DFT results

With ωB97M-V//ωB97X-D3(BJ), we obtain for gaseous MoOCl(NEtMe) (name: chloro(ethylmethylamido)oxomolybdenum) (remark: the singlet is spin-contaminated, so the true gap may differ much; a ground state's spin is unsure) a singlet energy relative to the triplet (without ZPE) of 0.06 eV.
Calculations on dual cation-doped m-Hf0.5Zr0.5O2 (P21/c) with Al on 3.12% and Sc on 3.12% of cation sites and charge-compensating vacancies on 1.56% of O sites (stress-free, one quasi-random Hf15Zr15AlScO63 cell) with r²SCAN+rVV10 yield an effective coordination of Sc atoms of 6.5, a mean bond length at Sc sites of 2.152 angstrom, an effective coordination of O atoms of 3.4 and a mean bond length at O sites of 2.123 angstrom.
With transition-state theory on RPBE with r²SCAN+rVV10's prefactor, we obtain for a single Cu adatom on Cu(100) with Ge in a quarter of its top layer (remark: not checked against measurements; the added element's arrangement is assumed) a rate constant k_hop(25 °C) per path, easiest direction of 6500 s⁻¹, a rate constant k_hop(100 °C) per path, easiest direction of 380000 s⁻¹, a rate constant k_hop(250 °C) per path, easiest direction of 4e+07 s⁻¹ and a rate constant k_hop(400 °C) per path, easiest direction of 5.2e+08 s⁻¹.
Calculations on the surface reaction CH2C(C)O(ads) + O(ads) → CHC(C)O(ads) + OH(ads) on Mo(111) with rev-vdW-DF2 (remark: not checked against measurements) yield a reaction energy for separately adsorbed reactants and products of 0.51 eV.
Calculations on gaseous GaH2(NEt2)⁺ (doublet, cation of: (diethylamido)dihydridogallium) with ωB97X-D3(BJ) yield a Hirshfeld charge on Ga of 0.61 e, a Hirshfeld charge on each terminal H atom bonded to the central Ga of -0.07 e, a q_Hirshfeld(NEt2) of 0.53 e, an unpaired spin population on gallium from Hirshfeld analysis of 0.04, a Hirshfeld spin population on each terminal H atom bonded to the central Ga of 0 and a Hirshfeld α − β electron population on the N(CH₂CH₃)₂ ligand of 0.96.
Calculations on the gas-phase reaction Ru(dmap)3 + H2O → Ru(OH)(dmap)2 + Hdmap (dmap: 1-dimethylamino-2-propoxo) with transition-state theory on ωB97M(2)//PBE0-D3(BJ) (remark: not checked against measurements; the saddle lies below the separated products; the reactants first form a complex; the barrier from the reactants' complex may be much higher) yield a decadic logarithm of the rate per molecule (s⁻¹) at T = 200 °C with 100 Pa of the co-reactant of 3.2, a decadic logarithm of the rate per molecule (s⁻¹) at T = 300 °C with 100 Pa of the co-reactant of 3.0 and a decadic logarithm of the rate per molecule (s⁻¹) at T = 400 °C with 100 Pa of the co-reactant of 2.9.
With rev-vdW-DF2//r²SCAN+rVV10, we obtain for the reaction Ru(EtCp)2 → C14H17Ru* + H* (by C-H scission; Ru(EtCp)2 = bis(ethylcyclopentadienyl)ruthenium) on clean Ru(0001) surface (1.01 nm² cell) (remark: r2SCAN+rVV10 missed its lab check on barriers; a higher saddle may lie on the way; crowded by its periodic images; the adsorbed molecule has a nearly broken bond) an Ea from the adsorbed state of 0.38 eV.
Calculations on a Si atom (in C3H7Cl2Si; bonded to C and 2 Cl, and to O of the surface) of the adsorbed product of the step O-H* + Si(nPr)Cl3 → O-Si(nPr)Cl2* + HCl on (101) surface of α-cristobalite SiO2 with a single-silanol density of 4.9 nm⁻² (coverage 0.61 per nm²) with r²SCAN+rVV10 (remark: the product may have lower forms) yield a Si–C bond length of 1.84 angstrom, a distance from Si to its nearest bonded Cl neighbour of 2.05 angstrom, a max. Si-Cl bond distance of 2.06 angstrom, a Si(adsorbate)-O(surface) bond distance of 1.62 angstrom and a z coordinate relative to the highest non-hydrogen atom of the slab without adsorbate of 1.3 angstrom.
Calculations on the product complex of the gas-phase ligand exchange WOCl4 + AlH(CH3)2 → WH(O)Cl3 + Al(CH3)2Cl (singlet) with ωB97X-D3(BJ) yield a d(Al–Cl) for the bond formed by the reaction of 2.25 angstrom and an Al-Cl Mayer bond order (bond formed by the reaction) of 0.70.
With transition-state theory on r²SCAN-D4//PBE0-D3(BJ), we obtain for the gas-phase reaction Sb(OEt)3 → Sb(OH)(OEt)2 + C2H4 (remark: not checked against measurements) a log10 of the first-order rate coefficient at the high-pressure limit, in s⁻¹, at 200 °C of -12.8, a log10 of the first-order rate coefficient at the high-pressure limit, in s⁻¹, at 300 °C of -8.2 and a log10 of the first-order rate coefficient at the high-pressure limit, in s⁻¹, at 400 °C of -5.0.
With r²SCAN + spin-orbit coupling + Boltzmann transport with a constant relaxation time, we obtain for Ca4Ni4Ge3 (space group Cmcm) (r2SCAN structure, axes a < b < c) (remark: the same calculation in r2SCAN missed its lab check on Hall coefficients for a constant mean free path; so anisotropic that a polycrystal's value can lie far from the mean) a 295 K ordinary Hall coeff. (low field, B along a, − for electrons, + for holes) of -15.3 ×10⁻¹⁰ m³/C, a weak-field ordinary Hall coefficient at 295 K with the magnetic field along the b axis of 1.95 ×10⁻¹⁰ m³/C, a weak-field ordinary Hall constant at 295 K for a c-axis field (positive if hole-like) of 0.982 ×10⁻¹⁰ m³/C and an ordinary ⟨RH⟩ (295 K, B → 0, orientation average) of -4.12 ×10⁻¹⁰ m³/C.
Calculations on the gas-phase reaction Al(iPr)Cl2 → AlHCl2 + propene with CCSD(T)//PBE0-D3(BJ) (remark: the same calculation in ωB97M-V missed its lab check) yield a ΔH‡ (298 K), one step of 152.2 kJ/mol.